NV⁻ in 3C-SiC with back C by our DFT code (PBE, 216 sites) → D 965.5 MHz, E 201 MHz, isotropic hyperfine coupling of ¹³C at C1 51.7 MHz, ¹³C anisotropic hyperfine parameter b (C1 site) 28.7 MHz
LiTcO2F4 (P-421m) by r²SCAN+rVV10 → V/N 12 Å3/atom
K2BaV4N8 (P4mm) by DFT (r2SCAN) → net spin moment 0.0 μB/atom
α-gallium(III) oxide(11-20) surface, against: GaAs by r²SCAN+rVV10 → depth of the valence band maximum below the vacuum level in semilocal DFT 8.58 eV, E_vac − E_CBM (semilocal DFT) 4.99 eV, electron injection barrier from GaAs (non-hybrid DFT) -0.89 eV, hole injection barrier from GaAs without a hybrid functional 3.45 eV, barrier height min(Φe, Φh) from GaAs at the semi-local DFT level -0.89 eV [measured: Ga2O3 (C2/m): electron affinity 4 eV (approximate)]
MgO: MgO with 2 B, 1 C and 1 O added, and 2 Mg removed, in charge state +1, structure 209149 by DFT (r2SCAN) → energy difference ΔE with respect to the starting configuration -3.68 eV
GaAs doped to 10^17 cm⁻³ with beryllium, grown at 950 °C in 10^−1 bar of hydrogen with the anion chemical potential a fraction 0.4 of the way from the anion-poor to the anion-rich limit, and subsequently annealed at 550 °C by VASP (PBEsol with hybrid band edges) (remark: in holes, at the solubility limit) → log10 of the doping limit in cm⁻³ 20.06
Rh3In6Sn intermetallic (R-3m), (11-20) surface plane by DFT (r2SCAN) → specific surface energy 1.0 J/m2
cubic perovskite lanthanum cobaltite, element: O, temperature: 1200, vacancies: 2 by PET-MAD corrected by r²SCAN+U, by classical dynamics (remark: an upper limit) → log₁₀ Dtr of O (or upper bound) at 1200 K for a vacancy fraction of 2% on its sublattice (classical MD, DFT-corrected potential) -8.43 cm²/s, base-10 logarithm of the partial ionic conductivity of oxygen at 1200 K with 2% of O sites unoccupied (value or upper bound) -2.92 log₁₀ of S/cm